Computed values

transition-state theory with Eckart tunneling on r²SCAN-D4//ωB97X-D3(BJ) run on oxidative addition MoCl4(g) + Cl2(g) → MoCl6(g) (remark: the same calculation in ωB97M-V missed its lab check on rates; needs a change of spin, so may be far slower; may be far slower at low pressure; a path in another spin may be far faster) finished: log10 k_HPL (triplet pathway, T = 100 °C, k in cm³/molecule/s) = -18.2, log10 k_HPL (triplet pathway, T = 200 °C, k in cm³/molecule/s) = -17.2, log10 k_HPL (triplet pathway, T = 300 °C, k in cm³/molecule/s) = -16.4, log10 k_HPL (triplet pathway, T = 400 °C, k in cm³/molecule/s) = -15.9
transition-state theory with Eckart tunneling on PW6B95-D3(BJ)//ωB97X-D3(BJ) run on silyl-transfer reaction NbCl5 + Si2Cl6 → Nb(SiCl3)Cl4 + SiCl4 in the gas phase (remark: not checked against measurements) finished: log10 of the high-pressure-limit rate constant (cm³ molecule⁻¹ s⁻¹) at 100 °C = -37.0, log10 of the high-pressure-limit rate constant (cm³ molecule⁻¹ s⁻¹) at 200 °C = -32.5, log10 of the high-pressure-limit rate constant (cm³ molecule⁻¹ s⁻¹) at 300 °C = -29.5, log10 of the high-pressure-limit rate constant (cm³ molecule⁻¹ s⁻¹) at 400 °C = -27.4
transition-state theory with Eckart tunneling on CCSD(T)//ωB97X-D3(BJ) run on gas-phase reaction TiI4 + HBr → TiBrI3 + HI (remark: the same calculation in ωB97M-V missed its lab check on rates; its basis overbinds saddles with such heavy atoms, so the barrier is probably too low) finished: log10 of the high-pressure-limit rate constant (cm³ molecule⁻¹ s⁻¹) at 100 °C = -20.2, log10 of the high-pressure-limit rate constant (cm³ molecule⁻¹ s⁻¹) at 200 °C = -18.5, log10 of the high-pressure-limit rate constant (cm³ molecule⁻¹ s⁻¹) at 300 °C = -17.3, log10 of the high-pressure-limit rate constant (cm³ molecule⁻¹ s⁻¹) at 400 °C = -16.4
transition-state theory with Eckart tunneling on PBE0-D3(BJ)//ωB97X-D3(BJ) run on gas-phase reaction NbF2I3 + HI → NbFI4 + HF (remark: the same calculation in ωB97M-V missed its lab check on rates) finished: log10 of the high-pressure-limit rate constant (cm³ molecule⁻¹ s⁻¹) at 100 °C = -19.8, log10 of the high-pressure-limit rate constant (cm³ molecule⁻¹ s⁻¹) at 200 °C = -18.5, log10 of the high-pressure-limit rate constant (cm³ molecule⁻¹ s⁻¹) at 300 °C = -17.6, log10 of the high-pressure-limit rate constant (cm³ molecule⁻¹ s⁻¹) at 400 °C = -17.0
transition-state theory with Eckart tunneling on PBE0-D3(BJ)//ωB97X-D3(BJ) run on gas-phase abstraction Ru(cymene)(chd) + OH → Ru(cyclo[C(CH(CH2)(CH3))CHCHC(CH3)CHCH])(chd) + H2O, chd: 1,3-cyclohexadiene, cymene: p-cymene (remark: not checked against measurements) finished: log10 of the high-pressure-limit rate constant (cm³ molecule⁻¹ s⁻¹) at 100 °C = -11.2, log10 of the high-pressure-limit rate constant (cm³ molecule⁻¹ s⁻¹) at 200 °C = -11.6, log10 of the high-pressure-limit rate constant (cm³ molecule⁻¹ s⁻¹) at 300 °C = -11.8, log10 of the high-pressure-limit rate constant (cm³ molecule⁻¹ s⁻¹) at 400 °C = -12.0
transition-state theory with Eckart tunneling on PW6B95-D3(BJ)//ωB97X-D3(BJ) run on gas-phase protolysis Sc(Me-amd)3 + H2O2 → Sc(Me-amd)2(OOH) + HMe-amd, HMe-amd: N,N'-dimethylacetamidine, Me-amd: N,N'-dimethylacetamidinate (remark: the same calculation in ωB97M-V missed its lab check on rates; overstated, as the saddle lies below the reactants) finished: log10 of the high-pressure-limit rate constant (cm³ molecule⁻¹ s⁻¹) at 100 °C = -9.5, log10 of the high-pressure-limit rate constant (cm³ molecule⁻¹ s⁻¹) at 200 °C = -10.4, log10 of the high-pressure-limit rate constant (cm³ molecule⁻¹ s⁻¹) at 300 °C = -11.2, log10 of the high-pressure-limit rate constant (cm³ molecule⁻¹ s⁻¹) at 400 °C = -11.8
transition-state theory with Eckart tunneling on CCSD(T)//ωB97X-D3(BJ) run on the gas-phase protolysis MoO2Br2 + CH3CH2OH → MoO2(CH3CH2O)Br + HBr (remark: the same calculation in ωB97M-V missed its lab check on rates; its basis overbinds saddles with such heavy atoms, so the barrier is probably too low) finished: log10 of the high-pressure-limit rate constant (cm³ molecule⁻¹ s⁻¹) at 100 °C = -18.7, log10 of the high-pressure-limit rate constant (cm³ molecule⁻¹ s⁻¹) at 200 °C = -18.0, log10 of the high-pressure-limit rate constant (cm³ molecule⁻¹ s⁻¹) at 300 °C = -17.4, log10 of the high-pressure-limit rate constant (cm³ molecule⁻¹ s⁻¹) at 400 °C = -17.0
transition-state theory with Eckart tunneling on ωB97M-V//ωB97X-D3(BJ) run on exchange reaction SiF4(g) + AlI3(g) → SiF3I(g) + AlFI2(g) (remark: not checked against measurements) finished: log10 of the high-pressure-limit rate constant (cm³ molecule⁻¹ s⁻¹) at 100 °C = -20.2, log10 of the high-pressure-limit rate constant (cm³ molecule⁻¹ s⁻¹) at 200 °C = -19.0, log10 of the high-pressure-limit rate constant (cm³ molecule⁻¹ s⁻¹) at 300 °C = -18.2, log10 of the high-pressure-limit rate constant (cm³ molecule⁻¹ s⁻¹) at 400 °C = -17.6
transition-state theory with Eckart tunneling on PW6B95-D3(BJ)//ωB97X-D3(BJ) run on gas-phase reaction SiHCl(OCH3)2 + CH3OH → SiH(OCH3)3 + HCl (remark: the same calculation in ωB97M-V missed its lab check on rates) finished: log10 of the high-pressure-limit rate constant (cm³ molecule⁻¹ s⁻¹) at 100 °C = -22.5, log10 of the high-pressure-limit rate constant (cm³ molecule⁻¹ s⁻¹) at 200 °C = -20.9, log10 of the high-pressure-limit rate constant (cm³ molecule⁻¹ s⁻¹) at 300 °C = -19.9, log10 of the high-pressure-limit rate constant (cm³ molecule⁻¹ s⁻¹) at 400 °C = -19.1
transition-state theory with Eckart tunneling on PBE0-D3(BJ)//ωB97X-D3(BJ) run on gas-phase abstraction by NH2 from Ru(C4H6)(PhEt) giving Ru(cyclo[C(CHCH3)CHCHCHCHCH])(CH2CHCHCH2) and NH3, PhEt: ethylbenzene (remark: not checked against measurements) finished: log10 of the high-pressure-limit rate constant (cm³ molecule⁻¹ s⁻¹) at 100 °C = -14.2, log10 of the high-pressure-limit rate constant (cm³ molecule⁻¹ s⁻¹) at 200 °C = -14.0, log10 of the high-pressure-limit rate constant (cm³ molecule⁻¹ s⁻¹) at 300 °C = -13.9, log10 of the high-pressure-limit rate constant (cm³ molecule⁻¹ s⁻¹) at 400 °C = -13.8
transition-state theory with Eckart tunneling on PBE0-D3(BJ)//ωB97X-D3(BJ) run on gas-phase ligand exchange Sb(N(CH3)2)3 + BH3 → SbH(N(CH3)2)2 + BH2N(CH3)2 (remark: not checked against measurements; in ωB97M-V at 300 °C it's limited by collisions, so only an upper bound; overstated, as the saddle lies below the reactants) finished: log10 of the high-pressure-limit rate constant (cm³ molecule⁻¹ s⁻¹) at 100 °C = -9.2, log10 of the high-pressure-limit rate constant (cm³ molecule⁻¹ s⁻¹) at 200 °C = -9.2, log10 of the high-pressure-limit rate constant (cm³ molecule⁻¹ s⁻¹) at 300 °C = -9.1, log10 of the high-pressure-limit rate constant (cm³ molecule⁻¹ s⁻¹) at 400 °C = -9.1
transition-state theory with Eckart tunneling on PW6B95-D3(BJ)//ωB97X-D3(BJ) run on Rh(Me-amd)(CO)2(g) + CH3(g) → Rh(CH3NC(CH2)NCH3)(CO)2(g) + CH4(g), Me-amd: N,N'-dimethylacetamidinate (remark: not checked against measurements) finished: log10 of the high-pressure-limit rate constant (cm³ molecule⁻¹ s⁻¹) at 100 °C = -17.5, log10 of the high-pressure-limit rate constant (cm³ molecule⁻¹ s⁻¹) at 200 °C = -16.8, log10 of the high-pressure-limit rate constant (cm³ molecule⁻¹ s⁻¹) at 300 °C = -16.3, log10 of the high-pressure-limit rate constant (cm³ molecule⁻¹ s⁻¹) at 400 °C = -15.9
transition-state theory with Eckart tunneling on ωB97M-V//ωB97X-D3(BJ) (ωB97X-V for some structures) run on exchange reaction WO(CH3)F3(g) + Al(CH3)3(g) → WO(CH3)2F2(g) + Al(CH3)2F(g) (remark: not checked against measurements; overstated, as the saddle lies below the reactants) finished: log10 of the high-pressure-limit rate constant (cm³ molecule⁻¹ s⁻¹) at 100 °C = -9.7, log10 of the high-pressure-limit rate constant (cm³ molecule⁻¹ s⁻¹) at 200 °C = -10.5, log10 of the high-pressure-limit rate constant (cm³ molecule⁻¹ s⁻¹) at 300 °C = -11.3, log10 of the high-pressure-limit rate constant (cm³ molecule⁻¹ s⁻¹) at 400 °C = -11.8
transition-state theory with Eckart tunneling on PBE0-D3(BJ)//ωB97X-D3(BJ) run on O-transfer channel of the gas-phase CuI + N2O reaction leading to CuOI + N2 (remark: the same calculation in ωB97M-V missed its lab check on rates; spin-contaminated; a lower saddle may exist; needs a change of spin, so may be far slower; a far lower saddle may exist) finished: log10(k∞/cm³ molecule⁻¹ s⁻¹) at 100 °C on the singlet surface = -28.8, log10(k∞/cm³ molecule⁻¹ s⁻¹) at 200 °C on the singlet surface = -25.3, log10(k∞/cm³ molecule⁻¹ s⁻¹) at 300 °C on the singlet surface = -22.9, log10(k∞/cm³ molecule⁻¹ s⁻¹) at 400 °C on the singlet surface = -21.3
transition-state theory with Eckart tunneling on PW6B95-D3(BJ)//ωB97X-D3(BJ) run on oxidative addition Pt(CH3)2(CO)(g) + N2H4(g) → Pt(CH3)2(NH2)2(CO)(g) (remark: the same calculation in ωB97M-V missed its lab check on rates; spin-contaminated; may be far slower at low pressure) finished: log10 of the high-pressure-limit rate constant (cm³ molecule⁻¹ s⁻¹) at 100 °C = -34.5, log10 of the high-pressure-limit rate constant (cm³ molecule⁻¹ s⁻¹) at 200 °C = -30.3, log10 of the high-pressure-limit rate constant (cm³ molecule⁻¹ s⁻¹) at 300 °C = -27.5, log10 of the high-pressure-limit rate constant (cm³ molecule⁻¹ s⁻¹) at 400 °C = -25.5
transition-state theory with Eckart tunneling on PBE0-D3(BJ)//ωB97X-D3(BJ) run on gas-phase ligand exchange Ir(acac)3 + AlH3 → IrH(acac)2 + AlH2(acac), acac: acetylacetonate (remark: not checked against measurements; in ωB97M-V at 300 °C it's limited by collisions, so only an upper bound; part of the path wasn't followed, so the barrier may be higher; a far lower saddle may exist; overstated, as the saddle lies below the reactants) finished: log10 of the high-pressure-limit rate constant (cm³ molecule⁻¹ s⁻¹) at 100 °C = -9.4, log10 of the high-pressure-limit rate constant (cm³ molecule⁻¹ s⁻¹) at 200 °C = -9.3, log10 of the high-pressure-limit rate constant (cm³ molecule⁻¹ s⁻¹) at 300 °C = -9.4, log10 of the high-pressure-limit rate constant (cm³ molecule⁻¹ s⁻¹) at 400 °C = -9.5
transition-state theory with Eckart tunneling on PW6B95-D3(BJ)//ωB97X-D3(BJ) run on the gas-phase ligand exchange Ru(CH3)Cp(CO)2 + GeH4 → RuHCp(CO)2 + GeH3CH3 (remark: not checked against measurements; part of the path wasn't followed, so the barrier may be higher; a far lower saddle may exist) finished: log10 of the high-pressure-limit rate constant (cm³ molecule⁻¹ s⁻¹) at 100 °C = -40.3, log10 of the high-pressure-limit rate constant (cm³ molecule⁻¹ s⁻¹) at 200 °C = -34.7, log10 of the high-pressure-limit rate constant (cm³ molecule⁻¹ s⁻¹) at 300 °C = -31.0, log10 of the high-pressure-limit rate constant (cm³ molecule⁻¹ s⁻¹) at 400 °C = -28.4
transition-state theory with Eckart tunneling on PW6B95-D3(BJ)//ωB97X-D3(BJ) run on the gas-phase protolysis Ru(CH2CHCH2)2(cod) + CH3OH → Ru(CH2CHCH2)(CH3O)(cod) + CH3CHCH2, cod: 1,5-cyclooctadiene (remark: the same calculation in ωB97M-V missed its lab check on rates) finished: log10 of the high-pressure-limit rate constant (cm³ molecule⁻¹ s⁻¹) at 100 °C = -26.6, log10 of the high-pressure-limit rate constant (cm³ molecule⁻¹ s⁻¹) at 200 °C = -24.1, log10 of the high-pressure-limit rate constant (cm³ molecule⁻¹ s⁻¹) at 300 °C = -22.4, log10 of the high-pressure-limit rate constant (cm³ molecule⁻¹ s⁻¹) at 400 °C = -21.2